Calculated properties

Q: What does HSE06 on r2SCAN geometries give for magnesium interstitial at the Lomer edge dislocation in Si (silicon) [No. 227] (Burgers vector 1/2⟨110⟩, line along ⟨110⟩, glide plane (001), core structure: 5/7 ring, one defect per 15.4 Å of line) (remark: the same calculation in r2SCAN missed its lab check; the crystal between the cell's cores is strongly sheared)?
A: The binding energy to the dislocation (positive if they attract, Fermi level 0.23 eV above the valence band) is 0.78 eV and the binding energy to the dislocation (positive if they attract, Fermi level 0.93 eV above the valence band) is 1.51 eV.